DFT results

GW (G0W0 from r2SCAN) gives BSe (R-3m, No. 166) a theoretical energy gap of 3.1 eV. PBEsol0 gives CuInAl3GaO8 (R3m, No. 160) a theoretical direct band gap of 2.301 eV. DFT (r2SCAN) predicts that Nb3VC2N2 (R-3m) has a volumetric mass density of 7.556 g cm⁻³, an average nearest-neighbour interatomic distance of 2.168 Å, a lattice parameter a of 3.104 Å, a lattice parameter c of 30.17 Å and a Nb-site bond length averaged over the 6 nearest neighbours of 2.215 Å. DFT (r2SCAN) predicts that Hg3Zn2S5 (R3m, No. 160) has a mean atomic volume of 23 Å³/atom. hybrid DFT (HSE06) gives Hf2CO (P4/nmm) a lowest zone-center optical phonon frequency (negative if imaginary) of 81.08 cm^-1. DFT-PBEsol gives CuSi2P3 (Imm2, No. 44) a bulk modulus B of 104 GPa. DFT (LDA) gives EuOH (R-3m, No. 166) (-4.5% biaxial strain in the (0001) plane) a highest spin moment of any atom of 6.077 μ_B. SevenNet-0+D3(BJ) (machine-learned potential) gives LuHfSbO6 (P312, No. 149) a mean atomic volume of 13 Å³/atom. PET-OMat-S (machine-learned potential) predicts that TaPd (P4/mmm, No. 123) has a mean atomic volume of 16 Å³/atom. DFT (r2SCAN) predicts that Cd2SnTe2Se2 (P2) (at 6 GPa) has a lattice parameter a of 5.872 Å, a cell length b of 5.755 Å, a lattice parameter c of 5.873 Å, a volumetric mass density of 6.332 g cm⁻³, an average nearest-neighbour interatomic distance of 2.609 Å and a Cd-site bond length averaged over the 4 nearest neighbours of 2.670 Å. hybrid DFT (HSE06) predicts that Pb4Zn2S3Se3 (C2/m, No. 12) (on the lattice of Pb4Sn2S3Se3) has an average nearest-neighbour interatomic distance of 2.648 Å and a Zn-site bond length averaged over the 6 nearest neighbours of 2.989 Å. rev-vdW-DF2 predicts that Fe3Zn (Cmmm, No. 65) (remark: doubtful) has a total magnetic moment per atom of 0.7 Bohr magnetons per atom. TPSSh predicts that MgBe5S2Te4 (P3m1, No. 156) (+1.5% uniaxial strain along [0001]) has a theoretical direct band gap of 1.621 eV, a strain energy of 1.855 meV atom⁻¹ and a uniaxial tensile stress (negative in compression) of 1.900 GPa. DFT (r2SCAN) gives ScTiN2 (R-3m, No. 166) a mean atomic volume of 10 Å³/atom. DFT-PBEsol predicts that TiVGe (I4/mmm, No. 139) (remark: without LO-TO splitting) has a highest Γ-point phonon frequency of 326 cm^-1. DFT-PBEsol predicts that Mg4ZnO5 (I4/m) has a static dielectric constant ε0 of 13. DFT-PBEsol gives RbCdYBr5Cl (P1) a Voigt–Reuss–Hill shear modulus of 4.72 GPa, a VRH-averaged elastic modulus E of 12.55 GPa, a maximum phonon frequency at Γ (simulation cell) of 248.1 cm^-1, an enthalpy of mixing ΔH_mix from the P312 end members RbCdYBr6 and RbCdYCl6 of -0.631 meV atom⁻¹, a ν (Hill average) of 0.330 and a longitudinal sound speed in the polycrystalline material of 2.245 km/s. Measurements on unstrained VRu (CsCl type, Pm-3m) find a band gap of 0 eV (a metal, no gap). hybrid DFT (HSE06) predicts that CsCl-type VRu (+1% biaxial strain in the (110) plane) has a theoretical energy gap of 0.0 eV. PET-OMat-S (machine-learned potential) predicts that MgHg5Se4Te2 (P3m1) has a Voigt–Reuss–Hill shear modulus of 12.95 GPa, a VRH-averaged elastic modulus E of 34.91 GPa, an elastic stiffness constant C11 of 58.06 GPa, an elastic stiffness constant C12 of 32.74 GPa, an elastic stiffness constant C13 of 25.02 GPa and an elastic stiffness constant C33 of 62.80 GPa. SOGGA gives MgAg2SnS4 (P-42m, No. 111) (-3% biaxial strain in the (001) plane, other dimensions held) a strain energy of 18.47 meV atom⁻¹ and a mean in-plane stress (negative in compression) of -4.529 GPa. r2SCAN+rVV10 gives LuO3 (Cmcm) (+1% biaxial strain in the (001) plane) a density of states N(E) averaged over approximately EF ± 0.2 eV of 1.087 states/eV per atom, a strain energy of 0.868 meV atom⁻¹ and a mean in-plane stress (negative in compression) of 1.306 GPa. WC predicts that InAl2NP2 (P3m1, No. 156) (at 16 GPa) has a theoretical direct band gap of 0.273 eV. hybrid DFT (HSE06) predicts that TaMoW2 (Fm-3m, No. 225) (on the lattice of TaNbW2) has a density of states N(E) averaged over approximately EF ± 0.2 eV of 0.316 states/eV per atom. hybrid DFT (HSE06) predicts that Au2AgSn3In2 (P-4m2, No. 115) has a mean atomic volume of 23 Å³/atom.